At the r2SCAN+rVV10 level, the (001) surface of TlMnCl3 (space group Pnma) (7.2 Å film) shows an electron affinity χ of 3.0 eV. According to r2SCAN meta-GGA, a neutral Se vacancy (site 1 of 3) in a sheet of InGa5Te3Se3 (36-atom cell) (remark: doubtful) has an electron affinity χ of 3.6 eV. At the HSE06 hybrid DFT level, the Cs2PoI6(111) surface (space group Fm-3m, No. 225) (6.8 Å thick film) shows an electron affinity χ of 3.7 eV. According to r2SCAN meta-GGA, the SrCa5Se6(010) surface (space group C2/m, No. 12) (18.9 Å thick film) has an electron affinity χ of 2.5 eV. According to HISS+SOC, the Ba4TeI4(110) surface (space group C2/m, No. 12) (9.2 Å thick film) (remark: doubtful: this k-mesh is coarse for a metal) has an electron affinity χ of 2.5 eV. At the r2SCAN meta-GGA level, the MgZn4Se4Te(100) surface (space group Imm2, No. 44) (8.2 Å thick film) shows an electron affinity χ of 3.5 eV. At the DFT-LDA level, the Ge2Sb2SeTe4(010) surface (space group Cm, No. 8) (5.9 Å thick film) shows an electron affinity χ of 3.9 eV. According to r2SCAN+D3(BJ), a sheet of AgInP2Se6 (space group P-31c, No. 163) (number of layers: 2) has an electron affinity χ of 4.4 eV. At the GGA-PBEsol level, the KAg2VO4(100) surface (space group I-42m, No. 121) (11.6 Å thick film) shows an electron affinity χ of 4.2 eV. At the TASK level, the Te_{S} defect (site 4 of 6) in a sheet of Sb3AsS6 (1/18 substitution) shows an electron affinity χ of 3.8 eV. According to DFT-LDA, the AlBNP(11-20) surface (space group P3m1, No. 156) (6.3 Å thick film) has an electron affinity χ of 3.6 eV. At the r2SCAN+rVV10 level, the SrPS4(010) surface (space group P-1, No. 2) (12.7 Å thick film) shows an electron affinity χ of 4.1 eV. At the rev-vdW-DF2 level, a sheet of BiSeBr (space group P63mc) (3 layers) (remark: doubtful) shows an electron affinity χ of 5.8 eV. According to DFT-LDA, the (001) surface of CsBF4 (space group Pnma) (11.5 Å film) has an electron affinity χ of 1.4 eV. At the DFT-LDA level, the Ca2MgS3(10-10) surface (space group P-3m1, No. 164) (10.1 Å thick film) shows an electron affinity χ of 3.7 eV. According to HISS, the NaAg2AsO4(100) surface (space group I-42m, No. 121) (7.4 Å thick film) has an electron affinity χ of 4.7 eV. According to r2SCAN+D4, the InAl3P4(010) surface (space group Cm, No. 8) (7.9 Å thick film) has an electron affinity χ of 3.7 eV. At the vdW-DF-C09 level, the α-LiIO3(10-10) surface (14.0 Å thick film) shows an electron affinity χ of 2.9 eV. According to GGA-PBEsol, the Ga2Al3P3Sb2(100) surface (space group Imm2, No. 44) (8.1 Å thick film) has an electron affinity χ of 4.3 eV. At the rVV10 level, a sheet of N2S3Cl2 (space group P2_1, No. 4) (1L) (remark: doubtful) shows an electron affinity χ of 4.8 eV. According to r2SCAN meta-GGA, the arsenopyrite-type FeAsTe(010) surface (9.1 Å thick film) has an electron affinity χ of 5.1 eV. According to r2SCAN meta-GGA, the SnGe2(001) surface (space group I4_1/amd, No. 141) (hydrogen-terminated film, 9.0 Å thick) has an electron affinity χ of 4.0 eV. According to GGA-PBEsol, the beta-TeO3(10-10) surface (7.2 Å thick film) has an electron affinity χ of 7.4 eV. According to r2SCAN meta-GGA, the Ga2Al3P5(11-20) surface (space group R3m, No. 160) (7.7 Å thick film) has an electron affinity χ of 4.2 eV.